Computed values

C (Fd-3m), B on C's site next to Sn on C's site, charge 0, spin 1/2, about C3v symmetry, nucleus: C with 4 C at 1.51 to 1.56 Å, 4.37 Å from the atom with the most spin, mean of 3 alike / hybrid DFT (HSE06) / isotropic HFCC for ¹³C 3.98 MHz / b(¹³C) (where A∥ = a + 2b) 1.56 MHz / ∫(ρ↑ − ρ↓) dV over the atom's Voronoi cell 0.011 electrons / s-projected spin magnetization within the atom's PAW sphere 0.001 electrons / site-projected net spin of p character (PAW sphere) 0.006 electrons
4H-carborundum (P6<sub>3</sub>mc, no. 186), pair made of Si-site vanadium and a C antisite on the Si site, 4H polytype, charge 0, spin 1/2, on the quasi-cubic site of Si and the quasi-cubic site of Si, about C1 symmetry, nucleus: C with 4 C at 1.62 to 1.67 Å, part of the defect, 3.07 Å from the atom with the most spin / r²SCAN on HSE06 geometries (remark: in a test radical the isotropic part was over 25% off the all-electron value) / isotropic HFCC for ¹³C 35.4 MHz / b(¹³C) (where A∥ = a + 2b) 1.99 MHz